Computed values

| crystal | case | functional | remark | d$_{min}$(Hf–O) [Å] | length of the longest hafnium–oxygen bond [Å] | Hf–F bond length to the adsorbate [Å] |
|---|---|---|---|---|---|---|
| clean m-HfO$_2$(-111) | surface Hf atom (bonded to 6 O, and to F of the adsorbate; 1.3 Å below the adsorbate-free surface's top heavy atom) beside reacted HF (split into F (on Hf) and H (on O)), coverage 0.76 per nm² | r2SCAN+rVV10 | other products may be lower | 2.11 | 2.29 | 1.97 |